## Al3AuY3Ge2 in P-62m, no. 189
r2SCAN results
formation energy from the elements: -0.81 eV atom⁻¹